Calculated properties

Calculations on Ag2Mn3O8 (C2/m) with HSE06 yield a calculated band gap of 0.15 eV.
With HSE06, we obtain for 9R-barium rhodate a calculated band gap of 0.66 eV.
With HSE06, we obtain for CeYCu₂O₂S₂ (No. 99) a calculated band gap of 2.51 eV.
With GW (G0W0@r2SCAN), we obtain for Cu₂MgSiTe₄ (No. 121) a calculated band gap of 1.71 eV.